DFT results

| crystal | space group | system | method | remark | result |
|---|---|---|---|---|---|
| barium titanium oxide (Ba3Ti3O8) | C2/m | - | r2SCAN+rVV10 | the magnetic order is undecided | largest atomic moment 0.39 μB; magnetisation 0.12 T; size of the spin polarisation at Fermi level 89 %; lead of parallel spins over the best other order 2 meV per magnetic atom |
| yttrium aluminum vanadium oxide (Y8Al7VO24) | P-1 | - | r²SCAN | - | bulk modulus 210 GPa |
| ordered Ga0.125Al0.875P | F-43m | - | r2SCAN+rVV10 | - | formation energy -0.7 eV per atom |
| BaGa2GeS6 | P1 | - | HSE06+D3 | - | net magnetic moment 0.0 μB per atom |
| InAsS3 | Cmc2_1 | point defect H_{i} | r2SCAN+rVV10, against HSE06's band edges | - | defect's deepest level, from the nearer band edge 0.55 eV; defect's donor level, below the conduction-band bottom 0.55 eV; defect's acceptor level, above the valence-band top 0.95 eV; formation energy of interstitial H⁺ at the valence-band top 0.12 eV |
| BiSc6Te5 | C2/m | - | r2SCAN+rVV10 | - | shear modulus 34 GPa; Young's modulus 89 GPa |
| gold indium oxide (AuInO2) | R-3m | - | r²SCAN | - | electrons' distance to the next band at their edge 3.73 eV; holes' least distance to the next band, among the states near their edge 0.89 eV; hole mass in the lightest direction 0.47 mₑ; hole mass in the heaviest direction 2.81 mₑ; distance from the holes' edge to the other spin's 0.00 eV; holes' distance to the next band at their edge 0.99 eV |
| cerium manganese silicide (CeMnSi) | P4/nmm | (001) face | r²SCAN | on (001), N next to Ce, H to Ce and Si | barrier to splitting adsorbed NH3 in r2SCAN 1.13 eV; barrier to splitting gaseous NH3 in r2SCAN 0.36 eV; transition-state energy for splitting NH3 in r2SCAN 0.364 eV |
| strontium magnesium oxide (SrMgO2) | P3_121 | - | r²SCAN | - | bulk modulus 95 GPa |
| wurtzite-derived ZnSiN2 | - | no spin | r²SCAN | - | density 4.91 g/cm³; cohesive energy 4.90 eV/atom |
| DyAsO4 | I41/amd | neutral O vacancy, O-rich | r²SCAN | - | formation energy 3.1 eV |
| NbMnPd6 intermetallic | P4/mmm | - | r²SCAN | - | formation energy -0.5 eV per atom |